Computed values

Within r2SCAN, AgAsSe(001) surface (No. 4) (terminated by Ag over Se) is found to have a directionally averaged tensile surface stress of 0.6 N/m. Within HSE06, LiLa4NiO8(010) surface (No. 65) (terminated by 2 O over 2 La, from the bulk band edges) is found to have an electron affinity (EA) of 1.84 eV.